Computed values

AlCuPdZr [F-43m] by r²SCAN => Zr 4d projected DOS at the Fermi level (states/eV per Zr atom) 0.72, Pd 4d projected DOS at the Fermi level (states/eV per Pd atom) 0.17, Cu 3d projected DOS at the Fermi level (states/eV per Cu atom) 0.15, Al 3p projected DOS at the Fermi level (states/eV per Al atom) 0.29